Computed values

Calculations on an N atom (in a molecule with no bond to the surface; bonded to N and C; accepting an H bond from O) of intact adsorbed benzotriazole on amorphous SiO2 with a surface OH density of 4.1 nm⁻² (coverage 0.69 per nm²) with PBEsol ΔSCF on r²SCAN+rVV10 geometries (remark: not checked against measurements; one small patch, and a learned potential made the glass; the surface is metastable, as it has a lower form) yield a core-level N 1s binding-energy shift (relative to N bonded to N and C in gaseous benzotriazole) of 0.27 eV.
With r²SCAN ΔSCF, we obtain for a rhenium-for-aluminum substitution (ReAl) in AlN (aluminum nitride) (charge 0, atom: N with 3 Al at 1.87 to 1.88 Å and 1 Re at 2.01 Å, 2.0 Å from the defect) (remark: such values missed their lab check) an EB(N 1s) − EB(N 1s, perfect crystal) of 0.07 eV, an initial-state N 1s binding-energy shift with respect to the pristine crystal of 0.40 eV and a screening contribution to the N 1s binding-energy shift with respect to the pristine crystal of -0.33 eV.
Calculations on an N atom (in C8H24N4Ta; bonded to 2 C and Ta) of the adsorbed product of the step Ta(NMe2)5 → Ta(NMe2)4* + NMe2* on clean Ru(0001) (coverage 0.99 per nm²) with RPBE ΔSCF on r²SCAN+rVV10 geometries (remark: not checked against measurements; the product may have lower forms; the hole is probably overscreened in this small cell; a charge-transfer final state, so the main line may lie higher) yield a N 1s core-electron binding energy shift ΔCEBE relative to the mean over non-equivalent N atoms with 2 C and Ta as bonded neighbours in Ta(NMe2)5 vapour, after adding the work function of the surface without the adsorbate of 0.27 eV.
Calculations on a bismuth-for-silicon substitution (BiSi) in β-silicon nitride (charge +1, atom: N with 2 Si at 1.72 Å and 1 Bi at 2.02 Å, 2.0 Å from the defect) with r²SCAN ΔSCF (remark: such values missed their lab check; less sure, as charge may have moved towards the hole) yield a ΔEB(N 1s) relative to the same site in the perfect lattice of 0.58 eV, a N 1s core-level binding energy shift relative to the average over N sites in the perfect crystal of 0.68 eV and a final-state contribution to the N 1s core-level shift relative to the same site in the perfect crystal of -0.63 eV.
With PBEsol ΔSCF on r²SCAN+rVV10 geometries, we obtain for an N atom (bonded to 2 H and N, and to Hf of the surface; donating an H bond to O) of intact adsorbed N2H4 on (-111)-oriented monoclinic HfO2 after surface hydroxylation (2.3 × 10¹⁴ terminal and 2.3 × 10¹⁴ bridging OH groups/cm²) (coverage 0.76 per nm²) (remark: not checked against measurements) a ΔBE(N 1s) vs. N bonded to 2 H and N in N2H4(g) of -0.40 eV.